Simulation summary

OFR2 predicts that 9R-BaRuO3 [R-3m] (remark: doubtful: the average over energy may be far from the value at the Fermi level itself, and can even change the other way) has a N(E) within ~0.4 eV of E_F of 0.608 states/eV per atom.
HISS predicts that a neutral Pt-on-Sc antisite in ScPtZn [Cmcm, no. 63] (36 atoms/cell) has a N(E) within ~0.4 eV of E_F of 0.378 states/eV per atom.
DFT-HSE06 predicts that Rb₂TaF₂Br₄ [C2/m, no. 12] has a N(E) within ~0.4 eV of E_F of 0.288 states/eV per atom.
DFT-PBEsol predicts that NiAgPd₂In [Cm, no. 8] has a N(E) within ~0.4 eV of E_F of 0.962 states/eV per atom, a spin polarization around the Fermi energy of -44.41 % and a largest local spin magnetic moment μ_spin of 0.744 Bohr magnetons.
BEEF-vdW gives a neutral Au-on-Zn antisite in Pd₂AuZn [P4/mmm, no. 123] (32 atoms/cell) a N(E) within ~0.4 eV of E_F of 0.272 states/eV per atom.
optB88-vdW predicts that Pt₄Pd₇Ni [P3̄m1, no. 164] has a N(E) within ~0.4 eV of E_F of 1.684 states/eV per atom, a spin polarization around the Fermi energy of -10.69 % and a largest local spin magnetic moment μ_spin of 0.867 Bohr magnetons.
AM05 gives CeRu₂Ge₂ [I4/mmm, no. 139] a N(E) within ~0.4 eV of E_F of 1.753 states/eV per atom, a spin polarization around the Fermi energy of 34.72 % and a largest local spin magnetic moment μ_spin of 0.445 Bohr magnetons. As measured, it has an ordered moment of 1.98 μB (for Ce).
DFT-PBEsol predicts that Ta replacing Ni in rhombohedral Ni₃C (4.17% Ta doping) has a N(E) within ~0.4 eV of E_F of 0.599 states/eV per atom.
DFT-HSE06 gives La3IrIn3Sn2 [P31m] a N(E) within ~0.4 eV of E_F of 0.268 states/eV per atom.
DFT-r2SCAN predicts that Sn replacing Ge in V₄GaGe [P4/mmm, no. 123] (1/4 substitution) has a N(E) within ~0.4 eV of E_F of 0.714 states/eV per atom.
DFT-PBEsol predicts that Pb replacing Mo in MoFe₂Al [Fm3̄m, no. 225] (1/8 substitution) (remark: not the ground state) has a N(E) within ~0.4 eV of E_F of 0.877 states/eV per atom, a spin polarization around the Fermi energy of 35.63 %, a total spin magnetic moment of the cell of 5.088 Bohr magnetons and a largest local spin magnetic moment μ_spin of 0.582 Bohr magnetons.
DFT-PBEsol gives Zr replacing Ni in NiAl₂O₄ [I4₁/amd, no. 141] (1/4 substitution) a N(E) within ~0.4 eV of E_F of 0.311 states/eV per atom, a spin polarization around the Fermi energy of -99.57 %, a total spin magnetic moment of the cell of 4 Bohr magnetons and a largest local spin magnetic moment μ_spin of 1.225 Bohr magnetons.
DFT-PBEsol predicts that Co on a lattice site in fcc Rh (1/27 substitution) has a N(E) within ~0.4 eV of E_F of 1.396 states/eV per atom, a spin polarization around the Fermi energy of 2.21 %, a total spin magnetic moment of the cell of 2.07 Bohr magnetons and a largest local spin magnetic moment μ_spin of 1.492 Bohr magnetons.
optB88-vdW predicts that Ge replacing Si (site 1 of 2) in TaSiC₂ [Cm, no. 8] (1/12 substitution) has a N(E) within ~0.4 eV of E_F of 0.320 states/eV per atom.
DFT-r2SCAN gives a neutral N vacancy (next to 1 Al and 5 Ta) in Ta2MoAlN2 [P4/nmm] (48-atom cell) a N(E) within ~0.4 eV of E_F of 0.324 states/eV per atom.
GAM gives a neutral Ni vacancy (site 1 of 3) in MnFe2CoNi8 [P4/mmm] (48-atom cell) a N(E) within ~0.4 eV of E_F of 0.829 states/eV per atom, a spin polarization around the Fermi energy of -62.89 %, a total spin magnetic moment of the cell of 65.12 Bohr magnetons and a largest local spin magnetic moment μ_spin of 3.570 Bohr magnetons.
DFT (LDA) predicts that Sc₄SbP₂S [Cmmm, no. 65] has a N(E) within ~0.4 eV of E_F of 0.307 states/eV per atom.
DFT-HSE06 predicts that TaTi₃C₄ [Pm3̄m, no. 221] has a N(E) within ~0.4 eV of E_F of 0.193 states/eV per atom.
r2SCAN+SOC predicts that N replacing C (site 6 of 7) in Hf₂Ta₃Nb₂C₇ [I4mm, no. 107] (7.14% N doping) has a N(E) within ~0.4 eV of E_F of 0.284 states/eV per atom.
DFT-r2SCAN gives In replacing Pd in PdNiGe [P4/nmm, no. 129] (12.5% In doping) a N(E) within ~0.4 eV of E_F of 0.383 states/eV per atom.
DFT-r2SCAN gives a neutral Bi interstitial in Cu₆BiO₈ [Fm3̄m, no. 225] (30 atoms/cell) a N(E) within ~0.4 eV of E_F of 0.657 states/eV per atom.
DFT-HSE06 gives Pu2Ir3Rh3B4 [P6/mmm] a N(E) within ~0.4 eV of E_F of 0.252 states/eV per atom, a spin polarization around the Fermi energy of 31.86 % and a largest local spin magnetic moment μ_spin of 4.969 Bohr magnetons.
DFT-PBEsol gives Mg₆Sb₂N [Fm3̄m, no. 225] a N(E) within ~0.4 eV of E_F of 0.416 states/eV per atom.
optB88-vdW gives a neutral Mg interstitial in MgY₂Sc [P4mm, no. 99] (32 atoms/cell) a N(E) within ~0.4 eV of E_F of 1.372 states/eV per atom.
DFT-HSE06 predicts that Nb substituting for Ag in hcp Ag [P63/mmc] (4.17% Nb) has a N(E) within ~0.4 eV of E_F of 0.304 states/eV per atom.
GAM predicts that ordered Sr₀.₇Ca₀.₃ [P1̄, no. 2] has a N(E) within ~0.4 eV of E_F of 1.219 states/eV per atom.
r2SCAN+rVV10 gives Pt₇Ag₅ [C2/m, no. 12] a N(E) within ~0.4 eV of E_F of 0.586 states/eV per atom.
HSEsol gives Hf₃Zn₃N [Fd3̄m, no. 227] a N(E) within ~0.4 eV of E_F of 0.475 states/eV per atom.
DFT-PBEsol gives P substituting for O (6-fold site) in SrCu2O3 [Cmmm] (1 in 18) a N(E) within ~0.4 eV of E_F of 0.323 states/eV per atom.
optB88-vdW predicts that a neutral missing Ni atom in NiPS [Pca2₁, no. 29] (24 atoms/cell) has a N(E) within ~0.4 eV of E_F of 0.466 states/eV per atom.
DFT-HSE06 predicts that Sr₂PdGa₁₀ [I4/mmm, no. 139] (remark: doubtful) has a N(E) within ~0.4 eV of E_F of 0.223 states/eV per atom.
DFT-PBEsol predicts that Mg₁₁AuZn₂Ga₂ [P1, no. 1] (intermediate pair configuration) has a N(E) within ~0.4 eV of E_F of 0.374 states/eV per atom.